Formula  Space group  Theory  Remark  Enthalpy of formation [eV per atom]
Pd3AlPb2Cl2  No. 44  rev-vdW-DF2  -  -0.38
HgMn3S2Te2  No. 156  DFT-PBEsol  -  -0.10
In2Al4N5Sb  No. 156  rev-vdW-DF2  -  -0.88
RhAgCd2  No. 225  PET-OMat-S (machine-learned potential)  -  -0.08
WMoSe2Te2  No. 156  r²SCAN+rVV10  doubtful: it includes the strain energy of another functional's geometry  -0.40
YScInN3  No. 6  DFT-PBEsol  doubtful: it includes the strain energy of another functional's geometry  -1.20
Sb3Se4Br  No. 12  DFT-PBEsol  -  -0.36
Zr3GeSn2  No. 8  DFT-r2SCAN  -  -0.50
Sr2ZrSnO6  No. 124  DFT-PBE  -  -2.77
NbAs  No. 109  DFT-r2SCAN  -  -0.80
BiFeO3  No. 221  DFT-PBEsol  -  -1.12
TaSbO5  No. 6  DFT-PBEsol  -  -1.93